{"formula": "In3Ir2Nb3", "sg": "P-62m, no. 189", "xc": "r2SCAN", "Fermi-level density of states g(EF) in the presence of SOC [per eV per atom]": 0.52}